At the LDA level, a (100)-oriented surface of CoUP₂ in P4/nmm, #129 (5.5 Å thin film) shows a mean density of states in a window of roughly ±0.2 eV centred on E_F of 1.871 states/eV per atom, a spin polarization near the Fermi level of 59.09 % and a maximum local spin moment of 1.744 μB.
At the LDA level, the (100) surface of Ca3Cu4Ga4 in I-43m (11.2 Å film) shows a mean density of states in a window of roughly ±0.2 eV centred on E_F of 0.663 states/eV per atom.
According to LDA, the (100) surface of Ni3Cu2Ga in Cmmm (7.3 Å film) has a mean density of states in a window of roughly ±0.2 eV centred on E_F of 0.747 states/eV per atom.
According to r2SCAN+SOC, W2Al in P-3m1 has a mean density of states in a window of roughly ±0.2 eV centred on E_F of 0.476 states/eV per atom and a Fermi-surface average of v_F of 5.949 10⁵ m/s.
At the optPBE-vdW level, a (100) film of YCo2BGe (about 7 Å thick (on the ordered crystal's own axes)) shows a mean density of states in a window of roughly ±0.2 eV centred on E_F of 0.503 states/eV per atom.
According to r²SCAN, the (110) surface of TaCoNiAl in F-43m (4.2 Å film) has a mean density of states in a window of roughly ±0.2 eV centred on E_F of 1.112 states/eV per atom.
According to r²SCAN, the (010) surface of Hf2CoSn in P21/m (3.6 Å film) has a mean density of states in a window of roughly ±0.2 eV centred on E_F of 0.838 states/eV per atom.
According to MS-B86bl, the (11-20) surface of NbAuAl in P-6m2 (10.9 Å film) has a mean density of states in a window of roughly ±0.2 eV centred on E_F of 0.592 states/eV per atom.
At the r²SCAN level, a (11-20)-oriented surface of Mn₃N in P-6m2, #187 (5.1 Å thin film) (remark: doubtful) shows a mean density of states in a window of roughly ±0.2 eV centred on E_F of 0.391 states/eV per atom, a spin polarization near the Fermi level of 41.75 % and a maximum local spin moment of 4.034 μB.
At the optB88-vdW level, a (110)-oriented surface of Cu₂ScMg in Fm-3m, #225 (6.7 Å thin film) shows a mean density of states in a window of roughly ±0.2 eV centred on E_F of 0.721 states/eV per atom.
According to r²SCAN, a (100)-oriented surface of MnAl (manganese aluminum) in Pmma, #51 (8.5 Å thin film) has a mean density of states in a window of roughly ±0.2 eV centred on E_F of 0.569 states/eV per atom, a spin polarization near the Fermi level of -32.29 % and a maximum local spin moment of 3.768 μB.
According to SG4, a (11-20)-oriented surface of AlPdSr₂ in R3m, #160 (4.4 Å thin film) (remark: doubtful) has a mean density of states in a window of roughly ±0.2 eV centred on E_F of 0.728 states/eV per atom.